Computed values

Formula  Case  Method  Remark  ΔG(separated reactants → reactant complex) at 25 °C [kJ/mol]  ΔG of the adduct intermediate with respect to the separate reactants at 25 °C [kJ/mol]  Gibbs free energy of the product complex relative to the separated reactants at 25 °C [kJ/mol]
Si–O bond cleavage in the silicon cluster model SiH(SiH3)2-OH by HF in aqueous solution  3 further explicit waters, etchant at 1 mol/L, associative path  r2SCAN-D4/SMD//B3LYP-D4  this method missed its lab check  18.5  52.7  12.7